DFT results

Formula, Symmetry, System, Functional, Remark, Result
CoFe, -, "film with its surfaces parallel to the (010) planes, about 12 Å thick ({110} on the underlying cubic axes), with W for the outermost Fe", PBE, -, electronic DOS in a window of about ±0.2 eV centered on the Fermi energy 1.168 states/eV per atom; spin polarization near EF -41.23 %; highest spin magnetic moment among all atomic sites 2.607 μ_B
W3Mo2, Fmmm, -, PBEsol, -, electronic DOS in a window of about ±0.2 eV centered on the Fermi energy 0.535 states/eV per atom
AcH2, Fm-3m, "(111) surface, 6.7 Å film", PBEsol, doubtful, electronic DOS in a window of about ±0.2 eV centered on the Fermi energy 0.598 states/eV per atom
CoAuIn2Al2, R-3m, "(11-20) slab, 6.3 Å film", PBE, -, electronic DOS in a window of about ±0.2 eV centered on the Fermi energy 0.646 states/eV per atom